Calculated properties

| Compound | Space group | Method | Remark | top zone-centre optical mode [cm-1] |
|---|---|---|---|---|
| orthorhombic K3InP2 | Ibam | HSE06 hybrid DFT | without LO-TO splitting | 275 |
| stannite Cu2CdSiTe4 | I-42m | HSE06 hybrid DFT | without LO-TO splitting | 368 |
| tetragonal PdB2O4 | I-42d | r2SCAN0 | without LO-TO splitting | 1224 |
| orthorhombic CaY2O4 | Pnma | PBE0 | without LO-TO splitting | 658 |
| monoclinic Ti2Si2O7 | C2/m | HSE06 hybrid DFT | without LO-TO splitting | 1184 |
| rhombohedral CaMnO2 | R-3m | r2SCAN meta-GGA | without LO-TO splitting | 490 |
| orthorhombic InAl2N3 | Cmc2_1 | r2SCANh | without LO-TO splitting | 800 |
| orthorhombic Ag2S | Cmcm | r2SCAN+rVV10 | without LO-TO splitting | 280 |
| tetragonal Ba8HfTi7O24 | I4mm | r2SCANh | without LO-TO splitting | 818 |
| monoclinic ScAl3N4 | Cm | r2SCAN meta-GGA | without LO-TO splitting | 752 |
| orthorhombic In2TiO5 | Pnma | r2SCAN meta-GGA | without LO-TO splitting | 812 |
| monoclinic Sc2Ti2O7 | C2/m | PBE0 | without LO-TO splitting | 899 |